Calculated properties

Crystal, Space group, Functional, Remark, Debye mean of the sound speeds [km/s], Highest sound speed in any direction [km/s], Lowest sound speed in any direction [km/s], Acoustic impedance of a polycrystal [MRayl], Least lattice thermal conductivity at 300 K by Cahill's model [W/(m K)]
MgGe(BO₃)₂, R3̄, r²SCAN, -, 5.55, 10.14, 4.15, 35.7, 1.69
Li7PH4, I4/mmm, GGA-PBEsol, -, 6.06, 9.00, 4.43, 9.9, 1.64
Li3Sc3Nb2C4, P-3m1, GGA-PBEsol, "metallic, and in good metals electrons carry most of the heat", 2.56, 8.22, 1.38, 19.0, 0.92
RbScTiO₄, P2₁/m, r²SCAN+rVV10, -, 3.14, 8.19, 1.45, 22.4, 0.98
Ta4V2N3, C2/m, GGA-PBEsol, "metallic, and in good metals electrons carry most of the heat", 3.69, 6.73, 2.65, 80.1, 1.14
half-Heusler TiNiGe, F4̄3m, r²SCAN, -, 4.16, 6.67, 3.48, 43.8, 1.09
BaBiCuS₃, P4/nmm, r²SCAN, -, 2.10, 4.38, 1.35, 22.0, 0.49
NiHfS₂, P3m1, GGA-PBEsol, -, 3.06, 5.59, 2.22, 40.3, 0.84